## tetragonal WMo2Ni2 (I4mm, no. 107), -1.6% [001] uniaxial strain
DFT-r2SCAN results
volume: 14 Å³ per atom

## tetragonal MnAl2B2 (P4/mbm, no. 127)
optB86b-vdW results
net magnetic moment: 0.1 μB per atom

## monoclinic Y2NiIn (P21/m, no. 11)
DFT-r2SCAN results
mean distance from the In site to its 9 nearest neighbours: 3.071 Å

## orthorhombic CaAu2SiS4 (I222, no. 23)
DFT-HSE06 results
density: 4.977 g/cm³
mean distance to the nearest neighbour: 2.272 Å
lattice constant a: 6.208 Å
lattice constant b: 6.923 Å
lattice constant c: 9.167 Å
mean distance from the Ca site to its 4 nearest neighbours: 2.784 Å